Task: estimate the DFT (PBEsol) result for Nb1 O8 Sc2 Ta1 (Cm).
Answer: E_form -3.2 eV atom⁻¹